Computed values

## ZrFe2CP (Cmcm)
r²SCAN results
Zr 4d PDOS per atom integrated over occupied states: 3.0
Fe 3d PDOS per atom integrated over occupied states: 6.8
Fe 3d-band center vs. E$_F$ (occupied states): -2.92 eV
C 2p PDOS per atom integrated over occupied states: 3.4
C 2p-band center vs. E$_F$ (occupied states): -4.40 eV
P 3p PDOS per atom integrated over occupied states: 3.8

## NiIrSb (P4/nmm, tetragonal)
r²SCAN results
unscreened free-carrier plasma energy ħω_p: 3.18 eV
minimum unscreened plasma energy over polarizations: 2.79 eV
lowest bulk plasmon energy: 21.68 eV
solar absorptance at zero transmittance: 46 %
luminous transmittance T$_{lum}$ for a 10 nm thin film: 24 %
energy width ΔE of the hyperbolic window: 0.00 eV

## LaMgAu4Zn2 (R-3m)
r²SCAN results
interband imaginary permittivity ε″ at 3 eV: 8.7
interband imaginary permittivity ε″ at 5 eV: 4.8

## Sc$_5$Pt$_4$In (P4/mmm, tetragonal)
r²SCAN results
In 5p PDOS per atom integrated over occupied states: 2.5
In 5p-band center vs. E$_F$ (occupied states): -2.59 eV

## ZrTe$_4$ (P4/mcc, tetragonal)
r2SCAN+rVV10 results
mean atoms-in-molecules (AIM) basin volume for Zr: 14.7 Å³
mean atoms-in-molecules (AIM) basin volume for Te: 35.6 Å³

## Y2Ga2GeSi (Amm2)
r²SCAN results
ε$_1$ at 633 nm: 1.9
imaginary part of the relative permittivity at 633 nm: 28

## WRuB$_4$ (P-6m2, hexagonal)
r²SCAN results
nearest-neighbour B–B distance: 1.82 Å
first-neighbor distance r(Ru–B): 2.18 Å
first-neighbor distance r(W–B): 2.25 Å

## C21H18Si (P-1)
r2SCAN+rVV10 results
Si 3p PDOS per atom integrated over occupied states: 2.0
occupied Si 3p band center relative to the valence band maximum: -4.08 eV
C 2p PDOS per atom integrated over occupied states: 3.2
occupied C 2p band center relative to the valence band maximum: -4.21 eV
H 1s PDOS per atom integrated over occupied states: 0.7
occupied H 1s band center relative to the valence band maximum: -5.17 eV

## CaYPd$_4$Ga$_2$ (P-6m2, hexagonal)
r²SCAN results
calculated band gap: 0.00 eV

## BaCu$_2$F$_8$ (I-4, tetragonal)
r²SCAN results
V/N: 14.4 Å³/atom

## Ca2GeSe3 (Immm)
r2SCAN+rVV10 results
E_above_hull: 68 meV/atom
cohesive energy per atom: 4.34 eV atom⁻¹
density ρ: 4.36 g cm⁻³

## La$_2$NiRuB$_2$N$_2$ (P-4m2, tetragonal)
r²SCAN results
V/N: 13.5 Å³/atom

## Fr$_2$CdBr$_2$Cl$_2$ (I4/mmm, tetragonal)
r2SCAN+rVV10 results
formation energy per atom: -1.81 eV atom⁻¹

## YRhIn (Pnma)
r²SCAN results
unscreened free-carrier plasma energy ħω_p: 3.68 eV
minimum unscreened plasma energy over polarizations: 2.35 eV
lowest bulk plasmon energy: 13.14 eV
solar absorptance at zero transmittance: 42 %
luminous transmittance T$_{lum}$ for a 10 nm thin film: 22 %
energy width ΔE of the hyperbolic window: 0.00 eV

## Ca$_4$Au$_3$Si (Pmm2, orthorhombic)
r²SCAN results
small-sphere absorption in water over the 400–700 nm range: 29 μm²/μm³
small-sphere absorption in water over the 700–1350 nm range: 8.6 μm²/μm³

## KAgUTe3 (Cmcm)
r2SCAN+rVV10 results
mean atoms-in-molecules (AIM) basin volume for K: 22.1 Å³
mean atoms-in-molecules (AIM) basin volume for Ag: 22.4 Å³
mean atoms-in-molecules (AIM) basin volume for U: 22.6 Å³
mean atoms-in-molecules (AIM) basin volume for Te: 42.7 Å³

## Cs$_2$H$_2$SiP$_4$O$_{14}$ (P-1, triclinic)
r²SCAN results
first-neighbor distance r(H–O): 1.03 Å
first-neighbor distance r(P–O): 1.47 Å
first-neighbor distance r(Si–O): 1.76 Å
first-neighbor distance r(Cs–O): 3.00 Å

## orthorhombic CsPbBr3 (Pnma)
r2SCAN+rVV10 results
ΔE(VB1–VB2): 0.00 eV

## SrPd2ZnGa (I-4m2)
r²SCAN results
first-neighbor distance r(Pd–Ga): 2.53 Å
first-neighbor distance r(Pd–Zn): 2.53 Å
first-neighbor distance r(Sr–Pd): 3.35 Å

## HfZr6Al (P4/mmm)
r²SCAN results
K$_0$: 95 GPa

## Cs$_2$HgI (Cmcm, orthorhombic)
r2SCAN+rVV10 results
V/N: 52.7 Å³/atom

## C$_{16}$H$_8$BrClF$_3$NO (P-1, triclinic)
r2SCAN+rVV10 results
mean Bader charge on carbon atoms: 0.25 e
mean Bader charge on hydrogen atoms: 0.08 e
mean Bader charge on oxygen atoms: -1.13 e
mean Bader charge on nitrogen atoms: -1.23 e
mean Bader charge on bromine atoms: 0.00 e
mean Bader charge on chlorine atoms: -0.24 e

## Na2Nb2MoS6 (R32)
r²SCAN results
first-neighbor distance r(Mo–S): 2.45 Å
first-neighbor distance r(Nb–S): 2.47 Å
first-neighbor distance r(Na–S): 2.84 Å

## Sc2VInC (P4/mmm)
r²SCAN results
remark: metallic, and in good metals electrons carry most of the heat
K/G: 1.32
longitudinal elastic wave velocity (v$_l$): 6.65 km/s
transverse acoustic velocity: 4.09 km/s
average elastic wave velocity v$_m$: 4.51 km/s
Debye temperature: 521 K
minimum lattice thermal conductivity κ$_{min}$: 1.2 W/(m·K)

## SrAlP (Pnma)
r²SCAN results
zz component of the Sr electric-field-gradient tensor in its principal axis system: 2.90 ×10²¹ V/m²
η$_Q$(Sr): 0.42
magnitude of e²qQ/h at the Sr site: 21.4 MHz
Sr NQR frequency ν$_{NQR}$ (highest line): 3.52 MHz
zz component of the Al electric-field-gradient tensor in its principal axis system: 2.37 ×10²¹ V/m²
η$_Q$(Al): 0.19

## Ba$_2$Cu$_4$BiSb$_3$ (P-4m2, tetragonal)
r²SCAN results
K$_0$: 62 GPa

## HfNiSi$_3$ (Cmmm, orthorhombic)
r²SCAN results
Hf-5d N(E$_F$) per eV per Hf atom: 0.34
Ni-3d N(E$_F$) per eV per Ni atom: 0.11
Si-3p N(E$_F$) per eV per Si atom: 0.099

## Y$_2$Ir$_2$Si (C2/c, monoclinic)
r²SCAN results
K$_0$: 131 GPa

## ScRhPdSb (F-43m, cubic)
r²SCAN results
color coordinate L*: 69
color coordinate a*: 1
CIE b*: -4
C*: 4

## NbRu$_2$Au (P4/mmm, tetragonal)
r²SCAN results
mean atoms-in-molecules (AIM) basin volume for Nb: 12.2 Å³
mean atoms-in-molecules (AIM) basin volume for Ru: 15.4 Å³
mean atoms-in-molecules (AIM) basin volume for Au: 17.6 Å³

## Rb$_2$Np$_2$S$_5$ (Cmce, orthorhombic)
r2SCAN+rVV10 results
zz component of the Rb electric-field-gradient tensor in its principal axis system: -5.42 ×10²¹ V/m²
η$_Q$(Rb): 0.56
magnitude of e²qQ/h at the Rb site: 17.5 MHz
Rb NQR frequency ν$_{NQR}$ (highest line): 9.20 MHz

## MgZrZn$_{17}$ (R3m, rhombohedral)
r²SCAN results
magnitude of e²qQ/h at the Zr site: 7.01 MHz
Zr NQR frequency ν$_{NQR}$ (highest line): 2.10 MHz